Computed values

cubic Ta7Ni in Pm-3, cubic / hybrid DFT (HSE06) / calculated band gap: 0.0 eV
monoclinic MnFePt3Ni3 in C2/m, monoclinic / TASK / net magnetic moment: 1.3 μB per atom